1. monoclinic Mn2Fe3 in C2/m, (001) slab, 4.4 Å film: MEAM (force field) specific surface energy 2.05 J/m²